compound & symmetry & case & functional & remark & formation energy [eV/atom] \\
\hline
WB$_4$ & Immm & - & GGA-PBE & doubtful: it includes the strain energy of another functional's geometry & -0.1 \\
AgNiPdSn & P3m1 & - & LDA & doubtful: it includes the strain energy of another functional's geometry & 0.0 \\
Hf3ZrSiCN2 & P1 & 2 + 2 superlattice & PET-MAD-S 1.6 (machine-learned potential) & - & -1.3 \\
CrFeTe2 & Pmma & 1 + 1 superlattice & GGA-PBEsol & not the ground state & 0.1 \\
K$_2$PtC$_2$ & P$\bar{3}$m1 & - & GGA-PBEsol & - & 0.0 \\
In2Al2SbAsP2 & Pmm2 & 1 + 1 superlattice & LDA & - & -0.3 \\
TaS$_2$ & - & freestanding sheet & PET-OMat-S (machine-learned potential) & doubtful: it includes the strain energy of another functional's geometry & -1.1 \\
ScTaAlAs & Pm & - & PET-MAD-S 1.6 (machine-learned potential) & - & -0.5 \\